Calculated properties

Be-doped antipolar orthorhombic Pbca ZrO<sub>2</sub> with 3.12% Be on the cation sites and 1.56% charge-compensating O vacancies on the O sites, 0% biaxial strain relative to the polar phase's (111) plane, lowest-energy orientation for this phase, one Zr<sub>31</sub>BeO<sub>63</sub> SQS cell | r2SCAN+rVV10 | average effective coordination number of Be: 3.0 | mean bond distance of Be to its bonded neighbours: 1.571 Å | average effective coordination number of Zr: 6.7 | mean bond distance of Zr to its bonded neighbours: 2.149 Å | average effective coordination number of O: 3.3 | mean bond distance of O to its bonded neighbours: 2.118 Å